AgZnVO4(1 0 0) slab [I-4], 5.1 Å thick by DFT-PBEsol → IP 6.78 eV
GaGeSe [R-3m], sheet, 1 layer by PBEsol+D3(BJ) → IP 4.93 eV
elemental silicon(0 1 0) slab [C2/m], hydrogen-terminated film, 7.7 Å thick by rVV10 → IP 5.50 eV
Rb2LiAs [Cmcm], (010) surface, 8.2 Å film by DFT-r2SCAN → IP 1.30 eV
MgHgZn2S4(11-20) slab [R3m], 7.8 Å thick by HSEsol → IP 6.52 eV
Hf2ZrS4Se2, 2D slab by r2SCAN+rVV10 → IP 6.46 eV
NbGaF6(0 0 1) slab [Fm-3m], 4.5 Å thick by DFT-HSE06 → IP 8.91 eV
Al5P4Sb(1 0 0) slab [I-4], 13.3 Å thick by DFT-r2SCAN → IP 5.08 eV